Formula; Case; Functional; Hirshfeld moment of Ru [μB]; Net spin moment [μB]
one Ru atom on free-standing monolayer 1T-SnS2 with one S vacancy in the upper face; where it lands from above; r2SCAN+rVV10; 0.00; 0